{"formula": "rhombohedral BaSn(BO3)2", "sg": "No. 148", "xc": "Meep, on r2SCAN with the gap of HSE06", "wire-grid ER (193 nm) [dB]": 1.8, "wire-grid pass-axis transmission (193 nm) [%]": 86}
{"formula": "tetragonal HfCuAu", "sg": "No. 107", "xc": "Meep, on r2SCAN", "wire-grid ER (193 nm) [dB]": 20.2, "wire-grid pass-axis transmission (193 nm) [%]": 28}